Calculated properties

HSE03 predicts that CrMo3O12 (space group #6) has a computed band gap E_g of 2.0 eV.
PET-MAD-S 1.6 (machine-learned potential) gives ordered Sn0.25Ge0.5Si0.25 (space group #8) (Cm ordering, 50% unlike pairs) a V/N of 25 Å³ per atom.
DFT-PBE predicts that ordered Ga0.5Al0.5Sb (space group #115) (under an applied pressure of 4 GPa) has a frequency of the lowest Γ-point optical mode (negative values denote imaginary frequencies) of 49.28 cm^-1.
LDA+SOC predicts that ordered W0.5Mo0.5Te2 (space group #11) ((001) plane strained biaxially by +1.6%) has a computed band gap E_g of 0.0 eV.
PBE+D3(BJ) predicts that MoReS3Se (space group #156) (+3% equibiaxial strain in (0001), other strain components zero) has a D(E) averaged from about 0.2 eV below to about 0.2 eV above E_F of 0.590 states/eV per atom, a strain energy of 18.37 meV/atom and a mean biaxial stress (tension positive) of 5.029 GPa.
PBE+U predicts that Eu2V2O5 (space group #46) has a maximum site-projected spin moment of 6.710 μ_B.
DFT (LDA) gives VAsO5 (vanadyl arsenate) (space group #2) ((001) plane strained biaxially by +3%) (remark: doubtful) a m_e* of 4.59 mₑ.
DFT-PBEsol gives an isolated sheet of VSSe (lattice fixed to that of TiSSe) a net magnetic moment μ of 0.3 Bohr magnetons per atom.
PBE+D3(BJ) predicts that Al2Cd (space group #139) has a formation energy of 0.1 eV per atom.
DFT-PBE gives Mg3CdZn2O6 (space group Cm) (+2% biaxial strain in the (001) plane, other dimensions held) a computed band gap E_g of 1.3 eV.
GW (G₀W₀@LDA) gives LiBaAs (space group P-6m2) a computed minimum direct band gap of 0.791 eV.
DFT (LDA) gives ordered Ga0.5Al0.5N (space group #26) a V/N of 11 Å³ per atom.
PET-OMat-S (machine-learned potential) gives HfCoSi4 (space group Amm2) a formation energy of -0.3 eV per atom.
DFT-PBE predicts that cubic barium stannate (space group #221) has a Debye temperature derived from elastic moduli of 483.9 K. As measured, BaSnO3 (Pm-3m) has a Debye temperature of 497 K (cubic, single crystal, calorimetric, undoped, flux-grown, specific heat).
DFT-PBE predicts that α-rhodium(III) oxide (+1.5% equibiaxial strain in (10-10), other strain components zero) has a direction-averaged hole mass m_h (harmonic mean) of 2.328 mₑ, a strain energy of 7.193 meV/atom and a mean biaxial stress (tension positive) of 6.798 GPa.
mBJ predicts that ordered Ge0.5Si0.5O2 (space group #3) (uniaxial strain ε = -1.5% along [001]) has a m_e* of 0.63 mₑ.
DFT-PBE gives SnHf2Ge3 (space group I-4m2) a formation energy of 0.3 eV per atom.
SevenNet-0 (machine-learned potential) predicts that Hf2TiN2 (space group #160) has a frequency of the lowest Γ-point optical mode (negative values denote imaginary frequencies) of 68.88 cm^-1.
DFT-PBE predicts that an isolated sheet of VHfS2Se2 (in-plane ε_xx = ε_yy = +1%) (remark: doubtful) has a D(E) averaged from about 0.2 eV below to about 0.2 eV above E_F of 0.499 states/eV per atom, a maximum site-projected spin moment of 1.177 μ_B, a strain energy of 1.607 meV/atom and a mean in-plane stress (σ_xx + σ_yy)/2 (negative in compression) of 0.752 N/m.
PBE+D3(BJ) gives ordered Sn0.5Ge0.5Se2 (space group #10) ((100) plane strained biaxially by -1.5%) a cell parameter a of 6.035 angstrom, a cell length b of 3.667 angstrom, a unit cell dimension c of 6.370 angstrom, a volumetric mass density of 5.976 g/cm3, a nearest-neighbor distance averaged over all atoms of 2.604 angstrom and a distance from germanium to the closest atom in its first coordination shell of 2.588 angstrom.
HSE06@PBE predicts that wurtzite CdS (space group P63mc) (+2.4% biaxial strain in the (11-20) plane) has a computed minimum direct band gap of 1.898 eV. In experiments on unstrained CdS (hexagonal, P63mc), the band gap is 2.42 eV.
DFT (LDA) predicts that Na2SnCAsO7 (space group P21/m) (remark: doubtful: it includes the strain energy of another functional's geometry) has a formation energy of -1.8 eV per atom.
DFT (LDA) predicts that AlBN2 (space group P-3m1) has a computed minimum direct band gap of 2.105 eV.
rigid-ion Morse (force field) predicts that Mg6ZnO7 (space group R-3m) (-2.25% biaxial strain in the (10-10) plane) has a V/N of 9 Å³ per atom.